Simulation summary

compound	symmetry	theory	Hill-averaged shear modulus GH [GPa]	isotropic Young's modulus in the Voigt–Reuss–Hill (VRH) scheme [GPa]	ν_VRH	polycrystalline longitudinal sound velocity [km/s]	polycrystalline shear wave velocity [km/s]	Debye temperature ΘD from the average sound velocity [K]
InGaB2N4	Amm2	PET-MAD-S 1.6 (machine-learned potential)	106.8	277.8	0.301	7.974	4.253	674.6